First-principles data

Crystal & Symmetry & System & Theory & Remark & Distance between the Mo-Si neighbours that the load stretches most (at 10% tensile strain) [Å] & Distance between the Mo-Si neighbours that the load stretches most (at 12.5% tensile strain) [Å] & Distance between the Mo-Si neighbours that the load stretches most (at 15% tensile strain) [Å] & Distance between the Mo-Si neighbours that the load stretches most (at 17.5% tensile strain) [Å] & Distance between the Mo-Si neighbours that the load stretches most (at 20% tensile strain) [Å] & Distance between the Mo-Si neighbours that the load stretches most (at 22.5% tensile strain) [Å] \\
\hline
MoSi₂ (molybdenum disilicide) & I4/mmm & C11b crystal stretched along [001] under a constant background P = −2 GPa, stress and strain given as increments from the hydrostatic state, all other stress increments relaxed to zero & r²SCAN & past the first instability in r2SCAN & 2.933 & 3.018 & 3.106 & 3.197 & 3.292 & 3.394 \\